First-principles data

When GaAl3Ag4Se8 (P1) is calculated with DFT-LDA, the conduction-band effective mass is 0.11 m₀.
When a neutral C-on-N antisite in Nb2CN (Cmc21) (32-atom cell, from the pure elements) is calculated with DFT-LDA (remark: doubtful: it includes the strain energy of another functional's geometry), the defect formation enthalpy ΔH_f is 3.2 eV.
When the neutral point defect V(S) in ZrAsS (C2/m) (supercell size: 30 atoms, reference: pure elements) is calculated with PET-MAD-S 1.6 (machine-learned potential), the defect formation enthalpy ΔH_f is 3.3 eV.
We ran r2SCAN+SOC on the Rh3W (311) surface (Pm-3m) (film 10.4 angstroms in thickness) and found that its work function is 4.5 eV.
When In2Y3Sr (Pmc21) is calculated with GGA-PBEsol, the unit-cell edge length a is 5.382 angstrom, the b is 9.387 angstrom, the lattice constant c is 6.856 angstrom, the theoretical density is 5.599 g/cm³, the average distance from each atom to its closest neighbor is 3.183 angstrom and the closest atom–atom distance is 3.030 angstrom.
We ran r²SCAN on In2Pt8P (Cmmm) and found that its unit-cell edge length a is 5.615 angstrom, its b is 5.617 angstrom and its lattice constant c is 11.10 angstrom.
We ran PET-OMat-S+D3(BJ) (machine-learned potential) on InSbTe2S (Cm) and found that its Hill-averaged shear modulus G_H is 13.70 GPa, its aggregate Young's modulus Y (VRH) is 36.25 GPa, its maximum zone-centre vibrational frequency of the computational cell is 246.8 cm^-1 and its VRH Poisson's ratio is 0.323.
We ran r2SCAN+D3(BJ) on the point defect As(S) (site 6 of 8) in TaZrHf2S8 (Cm) (1-in-16 replacement) and found that its ΔE_sub is 1.9 eV.